Calculated properties

[PBEsol] C3NH5Br, I_Br in a sheet, 25% I doping (remark: doubtful: the cell isn't fully relaxed): ionization potential = 6.54 eV
[rVV10] Ga2Mg2S5 (P-3m1, no. 164), sheet, number of layers: 2: ionization potential = 5.70 eV
[rSCAN] Ga2SeS (R3m), sheet, 1 layer (remark: doubtful): ionization potential = 6.22 eV
[LDA] RhKSe2 (10-10) (P-3m1, no. 164), film thickness 16.5 Å: ionization potential = 3.40 eV
[LDA] scandium sesquisulfide (Sc2S3) (Fddd, no. 70), (010) face, film thickness 7.7 Å: ionization potential = 5.71 eV
[HSE12] Cd2BeO3 (110) (Cmc21, no. 36), film thickness 10.0 Å: ionization potential = 6.41 eV
[HSE06] Zn2HgS3 (110) (P21, no. 4), film thickness 7.6 Å: ionization potential = 6.65 eV
[r2SCAN] ZnNdAsO (100) (P4/nmm, no. 129), film thickness 4.0 Å: ionization potential = 4.32 eV